We ran PBEsol on Ti5W (space group Amm2, orthorhombic) and found that its volume is 16 Å3/atom. We ran r2SCAN on Hf2NbVO8F2 (space group Cm) (remark: doubtful) and found that its direction-averaged hole mass mh (harmonic mean) is 2.524 m₀. We ran r2SCAN on BaEuAg2Cu2Ge4 (space group C222) and found that its volume is 20 Å3/atom. We ran PBEsol on Zr4Au4AlGa3 (space group P-43m) and found that its optical transition energy (median) is 2.410 eV. We ran r²SCAN+D4+SOC on Ba2Ag6In (space group P-3m1, trigonal) and found that its formation energy per atom is -0.2 eV per atom. We ran MACE-MPA-0 (machine-learned potential) on Co2RhAl (space group P4/mmm, tetragonal) and found that its frequency of the lowest Γ-point optical mode (negative values denote imaginary frequencies) is 88.44 1/cm. We ran TASK on Co6TiSi4 (space group P-6m2, hexagonal) (pressure: 2 GPa) and found that its DOS within ~0.4 eV of EF is 0.647 states/eV per atom. When GdFeO3-type SRO (+2.25% shear deformation between [100] and [010]) is calculated with TM, the computed energy band gap is 0.0 eV. When unstrained SrRuO3 (Pnma) is measured, the band gap is 0 eV (a metal, no gap). When SrPtGa2Ge (space group I4mm, tetragonal) (pressure: 10 GPa) is calculated with r2SCAN, the computed energy band gap is 0.0 eV. We ran PBEsol on MnFePtCo (space group Imm2, orthorhombic) (uniaxial [100] strain of -2.4%) and found that its unit-cell edge length a is 3.498 Å, its b is 3.670 Å, its lattice constant c is 7.337 Å, its ρ is 12.86 g/cm³, its mean distance to the closest neighbouring atom is 2.512 Å and its d_min(Co–first shell) is 2.490 Å. We ran vdW-DF-cx on TiMoN2 (space group P63/mmc) (+0.75% shear strain between [1-100] and [0001]) and found that its DOS within ~0.2 eV of EF is 0.433 states/eV per atom. We ran SevenNet-l3i5 (machine-learned potential) on SrCaIrGaO6 (space group Cm, monoclinic) (uniaxial [001] strain of -2%) and found that its volume is 12 Å3/atom. We ran PBEsol on Mg4Zn3O7 (space group R-3m, rhombohedral) (pressure: 4 GPa) and found that its CBM effective mass is 0.32 m₀. We ran GW (G0W0@r²SCAN) on Sr2CuO2I (space group R-3m) and found that its computed lowest direct bandgap is 3.754 eV. We ran HSE06 on MoPt5Cu4 (space group P4/mmm, tetragonal) and found that its DOS within ~0.2 eV of EF is 0.445 states/eV per atom. When Mg2Al2CdS6 (space group C2/m, monoclinic) is calculated with BEEF-vdW, the direction-averaged hole mass mh (harmonic mean) is 0.717 m₀. We ran r2SCAN on Sn8Pb (space group I4/mmm, tetragonal) (remark: doubtful: the k-mesh, or the interpolation on it, may be too coarse) and found that its unit-cell edge length a is 10.27 Å and its lattice constant c is 4.743 Å. When Ca2AuO2Cl (space group R-3m, rhombohedral) is calculated with HSE06+BSE, the Eb^exc of the direct-exciton ground state is 0.713 eV, the excitation energy of the lowest-lying bright excitonic state is 3.392 eV and the BSE refractive index at 589 nm is 2.229. When ordered Ta0.5Nb0.5Sn2 (space group I422, tetragonal) (+4.5% equibiaxial strain in (110)) is calculated with SevenNet-l3i5 (machine-learned potential), the volume is 24 Å3/atom. When Pd2CuSn4 (space group R-3m, rhombohedral) (+3% equibiaxial strain in (11-20)) is calculated with PBEsol, the DOS within ~0.2 eV of EF is 0.388 states/eV per atom, the ΔE vs. the undeformed cell is 11.78 meV per atom and the avg. in-plane stress (+ = tension) is 2.830 GPa. When Mn5Si2Al (space group I4/mmm, tetragonal) is calculated with rVV10, the volume is 12 Å3/atom. We ran r2SCAN on HfZrCdC (space group Amm2, orthorhombic) (+2.25% shear deformation between [100] and [010]) and found that its mean distance to the closest neighbouring atom is 2.396 Å, its d_min(Zr–first shell) is 2.243 Å and its longest Zr–X distance (X = first-shell neighbor) is 2.331 Å. When KLiCrO4 (space group I-4) (+1% biaxial strain in the (001) plane) is calculated with r²SCAN+rVV10, the CBM effective mass is 4.09 m₀. We ran PBEsol on In2Ga5PSb6 (space group R3m, rhombohedral) (pressure: 1 GPa) and found that its volume is 28 Å3/atom.